Calculated properties

harmonic transition-state theory on r2SCAN+rVV10//rev-vdW-DF2 predicts that the Ru(C<sub>2</sub>H<sub>5</sub>)Cl(CO)<sub>3</sub>* + H* → RuCl(CO)<sub>3</sub>* + C<sub>2</sub>H<sub>6</sub>* step on the (110) surface of RuAl with mixed Al/Ru termination (remark: the same calculation in rev-vdW-DF2 missed its lab check on barriers; a ligand is bound by another atom than usual; the energy of spin polarization is rev-vdW-DF2's; may be too high, as its change with spin is borrowed; the slab's lower magnetic state isn't used) has a log10 of the site-normalized forward rate constant in s⁻¹ at unit coverages, 200 °C of -9.3, a log10 of the site-normalized forward rate constant in s⁻¹ at unit coverages, 300 °C of -5.0 and a log10 of the site-normalized forward rate constant in s⁻¹ at unit coverages, 400 °C of -2.0.
PBEsol on HSE06 geometries gives a nearest-neighbor Ti<sub>Zr</sub>–Si<sub>Zr</sub> pair in monoclinic zirconia (charge -1, spin 1/2, about C1 symmetry, nucleus: Ti with 7 O at 2.01 to 2.37 Å and 1 Si at 2.84 Å, part of the defect and with the most spin) (remark: transition-metal guests' couplings missed their lab check; much of the isotropic part may be the PAW potential's error; the orbital term is left out, and may be large) an isotropic HFCC of titanium-47 of 32.4 MHz.
binary-encounter-Bethe (BEB) theory on G0W0 levels//ωB97X-D3(BJ) predicts that gaseous TiCl3(NH3) (name: amminetrichlorotitanium) (remark: not checked against measurements) has a total ionization cross section at an incident electron energy of 10 eV of 0.0920 Å², a total ionization cross section at an incident electron energy of 12 eV of 0.421 Å², a total ionization cross section at an incident electron energy of 15 eV of 3.07 Å², a total ionization cross section at an incident electron energy of 20 eV of 7.15 Å², a total ionization cross section at an incident electron energy of 30 eV of 12.6 Å² and a total ionization cross section at an incident electron energy of 50 eV of 16.7 Å².
DFT-HSE06 predicts that Pd on Si's site in zinc-blende SiGe (space group F-43m) (an ordered alloy, charge +1, spin 1/2, about C3v symmetry, nucleus: Ge with 3 Si at 2.39 to 2.42 Å and 1 Pd at 2.45 Å, 4.06 Å from the atom with the most spin, mean of 3 alike) (remark: sensitive to the k-mesh) has a Voronoi spin population of the atom of 0.036 electrons, a s contribution to the site's PAW-sphere spin magnetisation of 0.001 electrons, a spin-up minus spin-down p occupation in the atom's PAW sphere of 0.013 electrons and a d contribution to the site's PAW-sphere spin magnetisation of 0.003 electrons.
HISS gives an interstitial O2 molecule in amorphous In-Zn oxide (In:Zn = 1:5) (at a site beside a void where it rests at charge 0 as a triplet O2 molecule, with O bonded to Zn at 2.33 Å, Zn at 2.38 Å, Zn at 2.41 Å, and O bonded to Zn at 2.23 Å, Zn at 2.45 Å) (remark: a learned potential made the glass; not checked against measurements, and a related check on crystals missed; one site in one model) a transition level ε(2-/-) measured down from the CBM of 0.64 eV.
PBEsol + non-self-consistent spin-orbit coupling on rescaled r2SCAN geometries gives a suspended (111)-oriented film, 0.64 nm in thickness, of cubic Nb<sub>3</sub>Al (triniobium aluminide) (space group Pm-3n) (9 atomic planes, top and bottom surfaces terminated by aluminum) a density of states at the Fermi level of 0.991 states/(eV atom).
HSE06 on r2SCAN geometries gives an In atom (neighbours O at 2.05, 2.09, 2.15 and 2.18 Å; H at 1.81 Å; nearest metal Zn at 3.08 Å; 1.81 Å from the defect) at interstitial H (charge -1; as H on metal; nearest metals In at 1.8 Å, In at 1.9 Å, In at 3.1 Å, In at 3.3 Å and Ga at 3.4 Å) in amorphous In-Ga-Zn oxide (In:Ga:Zn = 3:1:1) (remark: such values missed their lab check, which had only other elements; a learned potential made the glass; usually not the lowest form at this charge; the sign means little, as η is near 1) a ¹¹⁵In C_Q of 154 MHz and an asymmetry η<sub>Q</sub> of the quadrupole coupling tensor of 0.93.
HSE06-D3(BJ)//r2SCAN+rVV10 with a CCSD(T) cluster correction gives the etch step (*NH)2(*O)SiF + HF(g) + HF(g) → (*NH)2SiF2 + *OH + HF(g) (HF breaking the Si-O back bond, with a second HF as the proton's relay; NH in place of two of the site's O neighbours) on α-cristobalite SiO2(101) with 4.9 single silanols per nm² (1.63 nm² cell) (remark: not checked against measurements) an E<sub>coads</sub> (both molecules before reaction, negative when bound) of -1.28 eV, a relative energy of the separated products (separated reactants = 0) of 0.03 eV and an energy of the adsorbed products relative to the separated reactants of -0.43 eV.